GGA-PBEsol predicts that CsHgBr3 [P63/mmc] has a ΔE relative to Pm-3m of -1.13 meV atom⁻¹. r²SCAN predicts that orthorhombic SrZrO₃ [No. 63] (remark: doubtful: it includes the strain energy of another functional's geometry) has a ΔE relative to Pm-3m of -43.01 meV atom⁻¹. LDA predicts that LiNbO3 [P4/mbm] (remark: doubtful: it includes the strain energy of another functional's geometry) has a ΔE relative to Pm-3m of -76.43 meV atom⁻¹. GGA-PBEsol predicts that PbZrO3 [P4mm] (remark: doubtful: it includes the strain energy of another functional's geometry) has a ΔE relative to Pm-3m of -39.94 meV atom⁻¹. GGA-PBEsol gives orthorhombic PbSe [No. 63] (remark: doubtful: it includes the strain energy of another functional's geometry) a ΔE relative to Pm-3m of -168.2 meV atom⁻¹. MACE-MPA-0 (machine-learned potential) predicts that YAlO3 [R-3c] has a ΔE relative to Pm-3m of -93.19 meV atom⁻¹. GGA-PBEsol gives tetragonal KNbO₃ [No. 99] a ΔE relative to Pm-3m of -4.50 meV atom⁻¹. r²SCAN gives bcc Si [No. 229] (remark: doubtful: it includes the strain energy of another functional's geometry) a ΔE relative to Pm-3m of 255.8 meV atom⁻¹.